| Crystal | System | Method | Remark | Result |
|---|---|---|---|---|
| amorphous SiO2 with 4.1 OH/nm² | bis(cyclopentadienyl)dihydridomolybdenum adsorbed, A = 1.45 nm² per cell | transition-state theory on HSE06-D3(BJ)//r2SCAN+rVV10 | not checked against measurements; one patch of a glass that a learned potential made; the slab has a lower form | Arrhenius E_a for molecular desorption at 250 °C 1.24 eV; common logarithm of k_des in s⁻¹ for the molecularly adsorbed species leaving intact at 150 °C 2.5; common logarithm of k_des in s⁻¹ for the molecularly adsorbed species leaving intact at 250 °C 5.4; common logarithm of k_des in s⁻¹ for the molecularly adsorbed species leaving intact at 350 °C 7.3; common logarithm of k_des in s⁻¹ for the molecularly adsorbed species leaving intact at 450 °C 8.6 |
| amorphous HfO2 with 6.7 OH/nm² | 2,2,6,6-tetramethyl-3,5-heptanedione (enol) adsorbed, A = 2.39 nm² per cell | transition-state theory on rev-vdW-DF2//r2SCAN+rVV10 | not checked against measurements; one patch of a glass that a learned potential made | Arrhenius E_a for molecular desorption at 250 °C 1.28 eV; common logarithm of k_des in s⁻¹ for the molecularly adsorbed species leaving intact at 150 °C 3.7; common logarithm of k_des in s⁻¹ for the molecularly adsorbed species leaving intact at 250 °C 6.6; common logarithm of k_des in s⁻¹ for the molecularly adsorbed species leaving intact at 350 °C 8.6; common logarithm of k_des in s⁻¹ for the molecularly adsorbed species leaving intact at 450 °C 10.0 |
| O-covered TiN(111) (1 ML O in the sites the next N layer would occupy), 1/3 of the O carrying H | tricarbonyl(1,3-cyclohexadiene)ruthenium adsorbed, A = 0.93 nm² per cell | transition-state theory on optB88-vdW//r2SCAN+rVV10 | not checked against measurements | Arrhenius E_a for molecular desorption at 250 °C 0.84 eV; common logarithm of k_des in s⁻¹ for the molecularly adsorbed species leaving intact at 150 °C 8.1; common logarithm of k_des in s⁻¹ for the molecularly adsorbed species leaving intact at 250 °C 10.0; common logarithm of k_des in s⁻¹ for the molecularly adsorbed species leaving intact at 350 °C 11.3; common logarithm of k_des in s⁻¹ for the molecularly adsorbed species leaving intact at 450 °C 12.2 |
| bare W(110) slab | (dimethylamino)dimethyl(octyl)silane adsorbed, A = 1.48 nm² per cell | transition-state theory on rev-vdW-DF2//r2SCAN+rVV10 | this method missed its lab check on desorption; crowded by its periodic images | Arrhenius E_a for molecular desorption at 250 °C 1.94 eV; common logarithm of k_des in s⁻¹ for the molecularly adsorbed species leaving intact at 150 °C -1.6; common logarithm of k_des in s⁻¹ for the molecularly adsorbed species leaving intact at 250 °C 2.8; common logarithm of k_des in s⁻¹ for the molecularly adsorbed species leaving intact at 350 °C 5.8; common logarithm of k_des in s⁻¹ for the molecularly adsorbed species leaving intact at 450 °C 8.0 |
| bare Ru(0001) slab | aniline adsorbed, A = 1.01 nm² per cell | transition-state theory on r2SCAN+rVV10 | - | Arrhenius E_a for molecular desorption at 250 °C 3.46 eV; log10 of the prefactor of molecular desorption in s⁻¹ at 250 °C 19.0; common logarithm of k_des in s⁻¹ for the molecularly adsorbed species leaving intact at 150 °C -22.2; common logarithm of k_des in s⁻¹ for the molecularly adsorbed species leaving intact at 250 °C -14.3; common logarithm of k_des in s⁻¹ for the molecularly adsorbed species leaving intact at 350 °C -8.9; common logarithm of k_des in s⁻¹ for the molecularly adsorbed species leaving intact at 450 °C -5.1 |
| OH-terminated a-MoO3 (4.1 OH/nm²) as a model for molybdenum native oxide | aniline adsorbed, A = 1.46 nm² per cell | transition-state theory on optB88-vdW//r2SCAN+rVV10 | not checked against measurements; an electron probably moves on adsorption; one patch of a glass that a learned potential made; the adsorbed molecule is an ion | Arrhenius E_a for molecular desorption at 250 °C 1.02 eV; common logarithm of k_des in s⁻¹ for the molecularly adsorbed species leaving intact at 150 °C 4.4; common logarithm of k_des in s⁻¹ for the molecularly adsorbed species leaving intact at 250 °C 6.7; common logarithm of k_des in s⁻¹ for the molecularly adsorbed species leaving intact at 350 °C 8.3; common logarithm of k_des in s⁻¹ for the molecularly adsorbed species leaving intact at 450 °C 9.4 |
| amorphous Si3N4 with 4.3 NH2 and 4.3 NH per nm² | tetrakis(dimethylamido)hafnium adsorbed on a full inhibitor layer of butylamine (bound by BuNH2 → C4H11N*; 1.7 per nm²), less one molecule per cell,, 1.16 nm² cell | transition-state theory on optB88-vdW//r2SCAN+rVV10 | not checked against measurements; one patch of a glass that a learned potential made; the slab has a lower form; with estimated vibrations | Arrhenius E_a for molecular desorption at 250 °C 1.60 eV; common logarithm of k_des in s⁻¹ for the molecularly adsorbed species leaving intact at 150 °C 4.7; common logarithm of k_des in s⁻¹ for the molecularly adsorbed species leaving intact at 250 °C 8.4; common logarithm of k_des in s⁻¹ for the molecularly adsorbed species leaving intact at 350 °C 10.8 |
| amorphous Si2N2O surface terminated with 1.7 NH2, 3.4 OH and 3.4 NH groups per nm² | (tert-butyl)phosphine adsorbed, A = 1.18 nm² per cell | transition-state theory on r2SCAN+rVV10 | not checked against measurements; one patch of a glass that a learned potential made; the slab has a lower form | Arrhenius E_a for molecular desorption at 250 °C 0.42 eV; log10 of the prefactor of molecular desorption in s⁻¹ at 250 °C 16.1; common logarithm of k_des in s⁻¹ for the molecularly adsorbed species leaving intact at 150 °C 11.0; common logarithm of k_des in s⁻¹ for the molecularly adsorbed species leaving intact at 250 °C 12.0; common logarithm of k_des in s⁻¹ for the molecularly adsorbed species leaving intact at 350 °C 12.7; common logarithm of k_des in s⁻¹ for the molecularly adsorbed species leaving intact at 450 °C 13.1 |